DFT results

Formula & Space group & Theory & Result \\
\hline
cyclopentadienylzirconium tribromide & P$\bar{1}$ & r2SCAN+rVV10 & formation energy relative to the convex hull 88 meV atom⁻¹; atomization energy per atom 4.83 eV atom⁻¹; ρ 3.24 g/cc \\
Na$_{2}$PbP$_{4}$O$_{12}$ & P4/nbm & r²SCAN & formation energy per atom -2.31 eV atom⁻¹ \\
strontium tellurite & P2$_{1}$/c & r²SCAN & number of electrons in occupied 5s states per Te atom 1.3; Te 5s-band center vs. VBM (occupied states) -7.79 eV; number of electrons in occupied 5p states per Te atom 2.0; Te 5p-band center vs. VBM (occupied states) -3.81 eV; number of electrons in occupied 2p states per O atom 5.1; O 2p-band center vs. VBM (occupied states) -2.04 eV \\
RbAuNpS$_{3}$ & Cmcm & r2SCAN+rVV10 & number of electrons in occupied 4p states per Rb atom 6.0; Rb 4p-band center vs. VBM (occupied states) -10.65 eV; number of electrons in occupied 5d states per Au atom 9.5; Au 5d-band center vs. VBM (occupied states) -3.79 eV; number of electrons in occupied 6d states per Np atom 2.4; number of electrons in occupied 5f states per Np atom 4.0 \\